Calculated properties

Formula & System & Theory & Remark & Result \\
\hline
thermal ALD of TiSi2 on Si/Ti-terminated C54-TiSi2(131) (axes a < b < c) from TiF4, then SiH2I2 & doses: 10 Pa for 2 s then 100 Pa for 10 s, with 5 s purges & a mean-field microkinetic model on optB88-vdW//rev-vdW-DF2 (worse than guessing on published processes) & this model missed its lab check; some by-products' volatility is assumed; no growth of TiSi2; that may be false, as this functional puts deposition too far uphill & net Si GPC at 100 °C 0.00 atoms/nm²; net Ti GPC at 100 °C 0.00 atoms/nm²; net Si GPC at 200 °C 0.00 atoms/nm²; net Ti GPC at 200 °C 0.00 atoms/nm²; net Si GPC at 300 °C 0.00 atoms/nm²; net Ti GPC at 300 °C 0.00 atoms/nm² \\
three-pulse thermal ALD process for Ti5Si3 with Ti(C6H6)2 first, Si2Cl6 second and H2 third on Si- and Ti-co-terminated Ti5Si3(0001) & doses: 10 Pa for 2 s then 100 Pa for 10 s then 100 Pa for 10 s, with 5 s purges & a mean-field microkinetic model on RPBE//rev-vdW-DF2 (worse than guessing on published processes) & this model missed its lab check; growth from the precursor alone may be false; the model has no sink for the precursor's carbon, so any that stays limits growth; some by-products' volatility is assumed; saturation is unsure, as dense layers rebuild the surface; unlimited, CVD-like growth from an endless supply of gas, off the film's composition, with solid TiH2 favoured & net Si GPC at 100 °C 0.00 atoms/nm²; net Ti GPC at 100 °C 0.19 atoms/nm² \\